Calculated properties

[HSE06] NaZn₆Al₁₇Te₃₂ (space group P-4): volume = 31.5 Å³ per atom
[r2SCAN] Ac₃GeS₂ (space group C2/c): density = 7.33 g/cm³, energy above competing phases = -10 meV/atom, cohesive energy = 5.31 eV/atom, states at Fermi level = 0.29 per eV per atom
[r2SCAN] Li₂Zn₂S₃ (space group P4₂/nmc), neutral Zn vacancy, in the zinc-rich limit: formation energy = 4.68 eV
[r2SCAN] RhPt₂Si₆ (space group Immm): volume = 15.6 Å³ per atom